Simulation summary

8H-SiC, substitutional Cr impurity at the Si site (Cr_{Si}) by the study of a defect (r2SCAN, against HSE06's band edges) → defect formation energy at mid-gap under the most favorable growth conditions 1.82 eV
chalcopyrite CdSnSb2, Co in an interstitial position (Co_{i}) by the study of a defect (r2SCAN+rVV10, against HSE06's band edges) → defect formation energy at mid-gap under the most favorable growth conditions 2.15 eV, midgap interstitial formation energy E_form relative to the elemental phase 1.69 eV